First-principles data

LDA gives Ti2MoAlC2 [P3m1] a density of states within about 0.4 eV of the Fermi level of 0.382 states/eV per atom.

PET-OMat-S (machine-learned potential) predicts that MgLaRu$_{2}$Ge$_{2}$ [P4mm] has a lowest optical phonon at the zone centre (negative if imaginary) of 92.14 cm⁻¹.

MACE-MPA-0+D3(BJ) (machine-learned potential) gives Zn$_{4}$Se$_{3}$Te [I$\bar{4}$2m] a formation energy of -0.60 eV/atom.

AM05 gives Cs$_{2}$Rb$_{2}$NaLi$_{3}$S$_{4}$ [Fmm2] a formation energy of -1.09 eV/atom.

SCAN predicts that Ta$_{2}$SiGe$_{3}$ [C2] (remark: doubtful: it includes the strain energy of another functional's geometry) has a formation energy of -0.21 eV/atom.

HSE06 predicts that Sn$_{2}$PtSe$_{3}$S$_{3}$ [P1] (remark: doubtful: it includes the strain energy of another functional's geometry) has an energy of mixing from Sn2PtSe6 and Sn2PtS6 in the P-31m structure of 3.723 meV/atom.

r²SCAN predicts that Y2ScInN4 [Pmmm] (at 10 GPa) has a lattice constant a of 3.320 Å, a lattice constant b of 4.662 Å, a lattice constant c of 6.614 Å, a density of 6.384 g/cm³, a mean distance to the nearest neighbour of 2.313 Å and a shortest distance from In to its first shell of neighbours of 2.331 Å.

r²SCAN+D3(BJ) gives Pt$_{3}$SSe$_{2}$Te$_{3}$ [P3m1] (remark: without LO-TO splitting) a highest zone-center phonon frequency of 281 cm-1.